Calculated properties

Ba2OI2 in Ibam, Se substituting for I, 25% Se
functional: PBEsol
net spin moment of the cell: 1 μB
largest spin moment on one atom: 0.294 μB